Calculated properties

rev-vdW-DF2 predicts that the band of the O-H stretch of weakly hydrogen-bonded OH bonded to Si (the higher in wavenumber of 2 such; 2 modes per cell) at the reacting site before the step O-H* + Ir(EtCp)(cod) → O-Ir(cod)* + EtCpH (cod = 1,5-cyclooctadiene) on α-cristobalite SiO2(101) with 4.9 single silanols per nm² (1.6 nm² cell) (remark: such values missed their lab check in r2SCAN+rVV10) has an intensity-weighted band center in the harmonic approximation of 3622 1/cm.